First-principles data

| Formula | Symmetry | Functional | Volume by a learned potential, on a structure that it relaxed and DFT didn't [Å³ per atom] | Formation energy by a learned potential, on a structure that it relaxed and DFT didn't [eV per atom] | Energy above rivals by a learned potential, on a structure that it relaxed and DFT didn't [meV per atom] |
|---|---|---|---|---|---|
| orthorhombic Pt4InSn | Amm2 | a learned potential, on a structure that the potential relaxed and DFT didn't | 16.37 | -0.404 | 76 |